r²SCAN+rVV10 gives K2Nd3Te2Se2S in R3m, No. 160 a width of the clear window above the lowest plasmon of 0.67 eV, a width of the hyperbolic range of photon energy of 0.62 eV, a chroma C* of 25, a lightness L* of 48, a redness a* of 24 and a yellowness b* of -7.
DFT-r2SCAN gives Ni2Co3O9 in P-1 a largest atomic moment of 0.87 μB, a magnetisation of 0.10 T, a size of the spin polarisation at Fermi level of 100 % and a lead of parallel spins over the best other order of -21 meV per magnetic atom.
r²SCAN+rVV10 gives CdSi7P2 in I-4m2, No. 119 a net magnetic moment of 0.00 μB/atom.
DFT-r2SCAN predicts that SnTaS2 in P-6m2, No. 187 has a shear modulus of 33 GPa and a Young's modulus of 87 GPa.
r²SCAN+rVV10 predicts that the (201) surface of Cs2RbBiTe3 in P213 has a surface energy of 0.28 J/m2.
DFT-r2SCAN predicts that KBaBiTeO6 in R3 has a volume of 15.2 Å³/atom.
r²SCAN+rVV10, quasi-harmonic to first order predicts that wurtzite AlSb in P6_3mc, No. 186 has a mean linear thermal expansion at 300 K by r2SCAN with dispersion forces of 4.3 10⁻⁶/K, a mean linear thermal expansion from 300 to 1000 K by r2SCAN of 4.9 10⁻⁶/K, a mean Grüneisen parameter at 300 K by r2SCAN of 0.56 and a thermal pressure coefficient at 300 K by r2SCAN of 0.72 MPa/K. When AlSb (F-43m) is measured, the Grüneisen parameter is 0.6 (high-temperature value, thermal expansion). When AlSb (zincblende, F-43m) is measured, the linear thermal expansion coefficient is 4 10⁻⁶/K (300 K).
DFT-r2SCAN predicts that PbGeO4 in I4_1/a, No. 88 has a volume of 11.3 Å³/atom.
r²SCAN+rVV10 gives the (11-21) surface of C40 TaSi2 in P6222 a work function of 4.46 eV. Experimentally, TaSi2 (P6222) has a work function of 4.71 eV (298 K).
DFT-PBEsol predicts that ThPa3C4 in Cmmm has a formation energy of -0.40 eV/atom.
DFT-r2SCAN predicts that BiSn4PTe4 in R3m, No. 160 has a formation energy of -0.17 eV/atom.
DFT-HSE06 gives SrLaAlSiO6 in F-43m, No. 216 a calculated band gap of 5.94 eV.
DD-r²SCANH with spin-orbit coupling predicts that CaBi2O4 in C2/m, No. 12 has an excess of the least direct gap over the band gap by DD-r2SCANH of 0.32 eV.
r²SCAN+rVV10 gives BiO(IO3) in Pca2_1, No. 29 a density of 7.52 g/cm³, an energy above competing phases of -45 meV/atom and a cohesive energy of 3.43 eV/atom.
DFT-r2SCAN predicts that AlRhO3 in R3c, No. 161 has a shear modulus of 124 GPa and a Young's modulus of 320 GPa.
DFT-PBEsol gives LaZnSi3 in I4mm a bulk modulus of 88 GPa.